First-principles data

tetragonal Zr3GeO8 [I-42m, #121] by ωB97X => calculated energy band gap 10.94 eV
monoclinic PtSBr2 [P2_1/m, #11], biaxially strained by -1% in the (100) plane by LDA => elastic strain energy 0.872 meV atom⁻¹, average in-plane stress (σ_xx + σ_yy)/2 (tensile > 0) -0.622 GPa